Simulation summary

crystal & space group & system & method & energy of substitution [eV] \\
\hline
Ga$_4$Al$_3$P$_7$ & R3 & arsenic substitutional on phosphorus (As$_\text{P}$) (site 3 of 3), on 1 of 21 sublattice sites & PBEsol & 0.2 \\